Relaxed structures from a DFT study of the gas-phase ligand exchange InF3 + TiCl4 → InClF2 + TiCl3F

They can include metastable forms and fragments. Learned potentials proposed many of the starting structures.

The products' complex (4 Cl, 3 F, 1 In and 1 Ti atoms, singlet), relaxed in ωB97X-D3(BJ):
9
pbc="F F F"
In -1.464 1.368 -0.102
F -1.774 1.849 -1.941
F 0.66 0.852 -0.137
F 2.803 -0.591 -0.12
Ti 1.122 -0.961 0.035
Cl -1.813 2.731 1.686
Cl 1.125 -1.927 1.968
Cl -1.542 -0.981 0.22
Cl 0.884 -2.341 -1.609
